r2SCAN meta-GGA predicts that the Ag-Ga compound AgGa (Pm-3m, cubic) (remark: without LO-TO splitting) has a highest zone-center phonon of 114 cm-1.
DFT (PBE) gives the Co-Cu-Al compound CoCuAl2 (P4/mmm, tetragonal) (remark: without LO-TO splitting) a highest zone-center phonon of 352 cm-1.